Simulation summary

1. Al (Fm-3m, cubic), substitutional Mg on the Al site at the maximum of the generalized stacking fault energy (GSFE) curve for 1/6[11-2] slip on the (111) plane: RPBE on r²SCAN geometries (remark: not checked against measurements) E_seg at the site nearest the fault plane, negative for binding -0.033 eV
2. InP (F-43m, cubic), oxygen on a phosphorus site at an antiphase domain boundary lying on (110), laterally displaced from the ideal structure, net charge +1 e (e > 0): HSE06 on r²SCAN geometries (remark: not checked against measurements; the reference site may not be converged) E_seg at the site nearest the fault plane, negative for binding 0.059 eV, E_seg at the most stable site near the fault, negative for binding -0.290 eV